Computed values

SrTiO₃ (perovskite, 4 f.u. cell, 1 La in place of Sr, 1 Al in place of Ti), lowest arrangement found, (001) film clamped to the lattice of LaNiO3, space group P2, pseudocubic axes a ≤ b, single domain at 0 K and fixed strain / r2SCAN+rVV10 with PBEsol's Born charges and ε∞ (remark: this method missed its lab check; for one orientation of the dopants; r2SCAN+rVV10 missed a lab check of how strain shifts anatase's soft mode; omits the quantum motion that keeps real SrTiO3 non-polar) / out-of-plane induced polarization at 1 MV/cm (softer sense): 6.34 μC/cm2 / dielectric energy storage density under 1 MV/cm perpendicular to the film for the softer field sign: 3.11 J/cm³